Computed values

DFT (r2SCAN) gives intermetallic WPdCo (space group #63) a lowest q = 0 optical phonon frequency ν_opt (minus sign if imaginary) of 87.56 1/cm. hybrid DFT (HSE06) predicts that CGe8Si3 (space group P3m1) has a lowest q = 0 optical phonon frequency ν_opt (minus sign if imaginary) of 43.81 1/cm.